Calculated properties

## Sn6Ge7C3 [Pm]
HSE06 results
computed band gap: 0.00 eV

## NiAuSn8 [C222], (001) biaxial strain, ε = -3%
PBEsol results
computed band gap: 0.00 eV

## TiNb2CrN4 [R3m]
HSE06 results
computed band gap: 0.00 eV

## Ag2SnSe2Te [Cmc21]
HSE06 results
computed band gap: 0.85 eV

## PdNiInSb [P4mm]
LDA results
computed band gap: 0.00 eV

## Ge3Bi2Se6 [R3m], at a pressure of 1.5 GPa
r2SCAN+rVV10 results
computed band gap: 0.00 eV

## MnMoO4 [P4/nbm]
PBEsol results
remark: not the ground state
computed band gap: 0.23 eV

## cubic Cs2HfBr6, at the lattice parameters of Cs2PoBr6
TASK results
computed band gap: 4.54 eV

## Rb2MgIBr3 [Immm], at a pressure of 6 GPa
r2SCAN results
computed band gap: 4.30 eV

## HgZn2Cd2STe4 [P1], P1 ordered phase, 67% dissimilar pairs
LC-ωPBE results
computed band gap: 5.94 eV

## Au3InSn2 [P6/mmm]
PBEsol results
computed band gap: 0.00 eV

## Zr2PtS6 [P-31m]
M06-2X results
computed band gap: 4.28 eV

## La5ScP6 [C2/m]
r2SCAN results
computed band gap: 0.00 eV

## Ga2B2N3As [R3m]
PBEsol results
computed band gap: 0.00 eV

## Ti2SnSSe5 [P3m1]
HSE06+D3(BJ) results
computed band gap: 0.40 eV

## Zr2Si5C4Ge3 [R3m], at a pressure of 1 GPa
PBEsol results
computed band gap: 0.00 eV